According to r2SCAN molecular dynamics, the recoil ejection of HfF2 from the surface of initially bare monoclinic HfO2(-111), then modified (O replaced by 2 F: 10.7 per nm²) (kick along the outward normal to the group HfF2 as a whole, which has 4 Hf-F bonds to the surface and whose Hf lies 1.63 Å below the highest atom, 1.31 nm² cell at 0 K, one trajectory after a recoil of 10.88 eV, the departing fragment being the kicked atoms with any ligands that hung on them, less any that have broken away) (remark: may be off, as the trajectory didn't conserve energy well) has an out-of-plane kinetic energy of the departing fragment at 179.97 fs of 2.63 eV.